DFT results

An O atom (bonded to 2 Ga and 1 Zn; 3.84 Å from the defect) at interstitial H (charge +1; as a hydroxyl; nearest metals Zn at 2.4 Å, Ga at 2.5 Å, Ga at 2.6 Å, In at 2.8 Å and In at 3.0 Å) in amorphous InGaZnO4 of low density (4.75 g/cm³) was studied in r²SCAN (remark: such values missed their lab check; a learned potential made the glass; includes a lasting rearrangement of the glass), where its nuclear quadrupole coupling constant C_Q of ¹⁷O equals 4.68 MHz and its asymmetry η$_Q$ of the quadrupole coupling tensor equals 0.70.